{"compound": "triclinic Al₄Au₃AgS₂Te₆", "space_group": "P1", "method": "DFT (PBEsol)", "average distance from Au to its 4 nearest neighbors [Å]": 2.782}
{"compound": "orthorhombic Au₃PtB₄", "space_group": "C222", "method": "r2SCAN meta-GGA", "average distance from Au to its 4 nearest neighbors [Å]": 2.260}
{"compound": "monoclinic AuCuAgI₄", "space_group": "C2", "method": "r2SCAN meta-GGA", "average distance from Au to its 4 nearest neighbors [Å]": 2.764}